DFT results

crystal  space group  system  theory  remark  result
TaInAs  C2, #5  -  PBEsol  -  calculated band gap 0.00 eV
Mg₃GaC  Pm3̄m, #221  -  RPBE  -  volume 17.7 Å³ per atom
ordered Cd₀.₅Hg₀.₅Te  P3m1, #156  at 1 GPa  MACE-MPA-0+D3(BJ) (machine-learned potential)  -  volume 34.3 Å³ per atom
ordered CaZr₀.₅Ti₀.₅O₃  P4/mmm, #123  on the lattice of Sr2ZrTiO6  PBE  doubtful  mean electron effective mass 0.68 electron masses
ordered Sc₀.₅Ga₀.₅N  P3m1, #156  -  PBE  doubtful: it includes the strain energy of another functional's geometry  formation energy -1.17 eV per atom
TaMo3Se8  Imm2  -1% biaxial strain in the (010) plane  PBE+D3(BJ)  -  longest distance from Ta to its first shell of neighbours 2.560 Å; strain normal to the (010) plane 0.419 %
ordered PbS₀.₅Se₀.₂₅Te₀.₂₅  P2/m, #10  -  PBE  doubtful  hole mass (harmonic mean over directions) 0.131 m_e
CaAgCoAs₂  I4̄m2, #119  -  PBEsol  not the ground state  volume 18.1 Å³ per atom
ScYAlN3  P3m1  -  GW (G₀W₀@PBE)  -  calculated band gap 1.06 eV
Ga₂AlP₃  P3m1, #156  on the lattice of Ga2AlAs3  B3LYP  -  calculated band gap 2.28 eV
Cs₆CoZnCl₁₀  I4̄2m, #121  -2.4% uniaxial strain along [110]  TPSS  -  net magnetic moment 0.17 μB per atom
MoRu₃  Imm2, #44  -0.75% uniaxial strain along [001]  PET-OMat-S (machine-learned potential)  -  energy relative to the unstrained cell 0.773 meV/atom; uniaxial stress, positive in tension -2.375 GPa